{"formula": "TaLi₃O₄", "sg": "I4̄3m", "xc": "DD-r²SCANH with spin-orbit coupling", "DD-r²SCANH direct–fundamental gap difference E_g,dir − E_g [eV]": 0.00}
{"formula": "Al₆BeAs₄Se₄", "sg": "F4̄3m", "xc": "HSE06", "calculated E_g^dir [eV]": 2.42}
{"formula": "(112)-oriented CuNi₂Si surface", "sg": "I4/mmm", "case": "no spin", "xc": "r2SCAN", "E_vac − E_F [eV]": 5.0}
{"formula": "(0001)-oriented Ag₁₄Pd₃Eu₂ surface", "sg": "R3̄m", "xc": "r2SCAN", "surface energy σ [J/m2]": 1.0}
{"formula": "TaCu₂AgSe₄", "sg": "P4̄2m", "xc": "r2SCAN", "r2SCAN-calculated ε_inf": 6.68}
{"formula": "Sr5O(PO4)3", "sg": "P63/m", "xc": "r2SCAN", "net spin moment [μB per atom]": 0.0}
{"formula": "TiGeBAsO₈", "sg": "P3₁", "case": "neutral oxygen vacancy (V_O), O-rich", "xc": "HSE06", "E_f [eV]": 1.4}
{"formula": "Tl2Ag2HfTe4", "sg": "P42/mcm", "xc": "r²SCAN+rVV10", "bulk elastic modulus [GPa]": 24}
{"formula": "MoBi₁₂O₂₀", "sg": "I23", "xc": "PBEsol", "V/N [Å^3/atom]": 16}
{"formula": "Na₃GaP₂O₈", "sg": "P1̄", "xc": "HSE06", "calculated E_g^dir [eV]": 6.24}
{"formula": "(010)-oriented InCsBr₃ surface", "sg": "P2₁/c", "case": "against: TiO2", "xc": "band alignment (HSE06, as a correction to r²SCAN+rVV10)", "remark": "about 0.8 eV less on a face of like energy", "HSE06 hole injection barrier from rutile TiO₂ [eV]": -2.75, "lowest energy barrier for charge injection from rutile-phase TiO₂ with the HSE06 hybrid functional [eV]": -2.75}
{"formula": "ordered K₀.₂₅Na₀.₂₅Li₀.₅Ge₃P₃", "sg": "Pm", "xc": "HSE06", "calculated bandgap [eV]": 1.4}
{"formula": "(100)-oriented HgCuTi₂ surface", "sg": "P4/nmm", "case": "slab: large", "xc": "r2SCAN", "r²SCAN adsorption energy of F [eV]": -3.01}
{"formula": "(0001)-oriented Nb₇Li₆O₁₄ surface", "sg": "P6₃/m", "xc": "r2SCAN", "remark": "on (0001), O next to Li, H to O", "adsorption energy ΔE_ads of H₂O dissociated into neighboring fragments, calculated with r2SCAN [eV]": -0.84}
{"formula": "ZrOSe", "sg": "P2₁3", "xc": "r²SCAN+rVV10", "V/N [Å^3/atom]": 16}
{"formula": "Be₂B₂PN₅", "sg": "C2", "xc": "r2SCAN", "shear modulus [GPa]": 256, "elastic modulus [GPa]": 592}
{"formula": "SrFeO3", "sg": "P63/mmc", "xc": "r²SCAN+U", "mass per unit volume [g cm⁻³]": 5.39, "formation energy with respect to competing phases [meV/atom]": 27, "density of states at the Fermi energy [per eV per atom]": 0.20, "measured": "SrFeO3 (perovskite, Pm-3m): density = 5.488 g/cm³ (from unit-cell volume)"}
{"formula": "Zn₃Ge₂Te₆", "sg": "P3m1", "xc": "r²SCAN+rVV10", "E_f [eV per atom]": -0.2}
{"formula": "ordered NaGa₀.₅Al₀.₅O₂", "sg": "Pc", "xc": "r²SCAN+rVV10", "bulk elastic modulus [GPa]": 87}
{"formula": "HfSc₂HgS₆", "sg": "C2/m", "xc": "HSEsol", "calculated E_g^dir [eV]": 2.18, "calculated electronic band gap E_g with SOC included [eV]": 2.16, "mass per unit volume [g cm⁻³]": 4.48, "formation energy with respect to competing phases [meV/atom]": 36}
{"formula": "La2Th3Ge3C", "sg": "P63/mcm", "case": "(11-22) surface", "xc": "r2SCAN", "surface energy σ [J/m2]": 1.1}
{"formula": "(0001)-oriented In₃ScO₆ surface", "sg": "R3", "xc": "r2SCAN", "surface energy σ [J/m2]": 1.4}
{"formula": "Pb₂Zn₁₅Ge₁₅As₃₂", "sg": "P4̄", "case": "no spin", "xc": "HSE06", "E_f [eV per atom]": -0.2}
{"formula": "NiCoSb₂", "sg": "P3̄m1", "xc": "r2SCAN", "mass per unit volume [g cm⁻³]": 8.90, "cohesion energy [eV per atom]": 3.76, "density of states at the Fermi energy [per eV per atom]": 0.475}
{"formula": "TlNb₄Hf₄Ge₈Sb₄Te₄", "sg": "Cmmm", "xc": "r²SCAN+rVV10", "bulk elastic modulus [GPa]": 64}
{"formula": "(110)-oriented MnCuCs₂Se₂S₂ surface", "sg": "Fdd2", "xc": "r2SCAN", "remark": "perhaps lowered by a distortion", "surface energy σ [J/m2]": 0.1}
{"formula": "Ni₃GeV₄O₁₆", "sg": "C2/m", "xc": "r²SCAN+U", "shear modulus [GPa]": 60, "elastic modulus [GPa]": 150}
{"formula": "(100)-oriented Ta₄CuY₂CsO₁₄ surface", "sg": "P2₁/c", "xc": "HSE06, as a correction to r²SCAN", "HSE06 ionization potential of the most stable surface [eV]": 2.87, "electron affinity χ calculated with HSE06 [eV]": 0.23}
{"formula": "tetragonal InTlTe₂", "xc": "r²SCAN+rVV10", "⟨γ⟩_Wulff [J/m2]": 0.37, "area fraction of the dominant facet family in the Wulff shape [%]": 38, "flatness of the equilibrium crystal shape": 1, "elongation ratio of the Wulff shape": 1.86, "equilibrium crystal shape (ECS) sphericity Ψ": 0.92, "ΔE_f (5 nm particle) [eV per atom]": -0.376}
{"formula": "RuMg₅Te₃₆O₇₈", "sg": "P3", "xc": "r2SCAN", "mass per unit volume [g cm⁻³]": 5.83, "formation energy with respect to competing phases [meV/atom]": 14, "cohesion energy [eV per atom]": 3.88}
{"formula": "Sn₂Ga₁₃In₁₄P₂₇", "sg": "Pm", "xc": "r²SCANh", "E_f [eV per atom]": -0.4}
{"formula": "W₂La₅SrO₁₂Cl₅", "sg": "P1̄", "xc": "r²SCAN+rVV10", "shear modulus [GPa]": 48, "elastic modulus [GPa]": 122}